formula  symmetry  case  method  net spin magnetic moment per cell [μB]  highest spin moment of any atom [μB]
cubic MnHfF6  Fm-3m  neutral hafnium vacancy (V_Hf), cell size N_atoms = 32  PBEsol+U  16  4.549